Computed values

Compound; Symmetry; System; Method; Cell volume per atom [Å3/atom]
Nd₂AuZnSi₂; P6̄m2, hexagonal; at 2 GPa; PET-OMat-S (machine-learned potential); 21.5